First-principles data

Crystal & Space group & Method & Resistivity times mean free path along worst axis [×10⁻¹⁶ Ω m²] \\
\hline
CuAg$_9$ & Cmmm & r2SCAN & 9.26 \\